Calculated properties

Q: What does mBJ give for MgZnC in P4222?
A: The CBM effective mass is 0.16 mₑ.

Task: estimate the SCAN+rVV10 result for B2 calcium oxide (at 6 GPa).
Answer: CBM effective mass 0.58 mₑ
Experimentally, CaO (phase not stated) at ambient pressure has an electron mass of 0.5 m_e (700 K, Hall mobility).

Q: What does hybrid DFT (HSE06) give for MgGa₂HfO₆ in R3?
A: The CBM effective mass is 0.38 mₑ.

Task: estimate the GAM result for ScCuHf2N4 in Cmcm.
Answer: CBM effective mass 0.51 mₑ

Q: What does r2SCAN+D3(BJ) give for nitronium nitrate (dinitrogen pentoxide)?
A: The CBM effective mass is 7.07 mₑ.

Q: What does rVV10 give for C₅H₁₀N₂Se₂ in C2/c (on the lattice of C5H10N2S2)?
A: The CBM effective mass is 3.36 mₑ.

Q: What does r2SCAN+D3(BJ) give for Ga₇AlTe₂Se₆ in P3m1 (+2% uniaxial strain along [1-100])?
A: The CBM effective mass is 0.43 mₑ.

Q: What does r2SCAN+D3(BJ) give for C₂Cl₃N in Cmc2₁ (at 3 GPa) (remark: doubtful)?
A: The CBM effective mass is 1.73 mₑ.

Task: estimate the optB88-vdW result for SrAl₂ZrO₆ in R32.
Answer: CBM effective mass 1.44 mₑ

Q: What does DFT (r2SCAN) give for ScZn₃AlO₆ in R3m (at 3 GPa)?
A: The CBM effective mass is 0.37 mₑ.

Q: What does hybrid DFT (HSE06) give for CaPAsO₆ in P312?
A: The CBM effective mass is 0.56 mₑ.

Task: estimate the hybrid DFT (HSE06) result for Mg₃MoN₄ in Pmn2₁ (-0.75% biaxial strain in the (010) plane) (remark: doubtful).
Answer: CBM effective mass 1.87 mₑ

Task: estimate the DFT-LDA result for GeCl₃F₃Si in C2/m (at 4 GPa).
Answer: CBM effective mass 0.80 mₑ

Q: What does PBEsol+D3(BJ) give for C₁₀H₈N₂ in P2₁/c (at 1.5 GPa)?
A: The CBM effective mass is 5.05 mₑ.

Task: estimate the DFT (r2SCAN) result for BaLa2MgS5 in I4/mcm (+1% uniaxial strain along [110]).
Answer: CBM effective mass 0.54 mₑ

Q: What does r2SCAN+rVV10 give for xenon difluoride in I4/mmm (-1.5% uniaxial strain along [001])?
A: The CBM effective mass is 1.37 mₑ.